Computed values

1. α-cristobalite SiO2(101) with 4.9 single silanols per nm², reaction O-SiH3* + N2O → O-SiH2(OH)* + N2 (oxidant's insertion; following O-H* + SiH3(NiPr2) → O-SiH3* + HNiPr2; the grafted Si is bonded to one O of the surface), 1.63 nm² cell: r2SCAN+rVV10 d(Si-O) of the new bond, product 1.67 Å, d(H-O) of the new bond, product 0.96 Å
2. a-Al<sub>2</sub>O<sub>3</sub> (7.2 OH/nm²), reaction SiMe3(OMe) → SiMe3* + OMe* (SiMe3(OMe) = methoxytrimethylsilane), 1.11 nm² cell: r2SCAN+rVV10 (remark: one patch of a glass that a learned potential made; the product is barely a minimum; the slab has a lower form) d(Si–O) of the new bond in the product 1.78 Å, d(O–Al) of the new bond in the product 1.75 Å
3. Si(100)-(2×1), with one H on each dimer atom, etch step (*Si)2(*SiH)SiH + H2O2(g) → (*Si)2(*SiH)Si(OH) + H2O(g) (H2O2 replacing H), 1.18 nm² cell: r2SCAN+rVV10 bond length of the newly formed Si–O bond in the product state 1.66 Å